DFT results

Within r2SCAN+rVV10, NF3 adsorbed on chlorinated monoclinic HfO2(-111), with 2.3 terminal Cl and 6.9 bridging Cl per nm² (coverage 0.76 per nm², intact) is found to have a shortest nonbonded distance from adsorbate N to surface Hf of 3.97 Å and a largest change in F-N bond length on adsorption of -0.006 Å.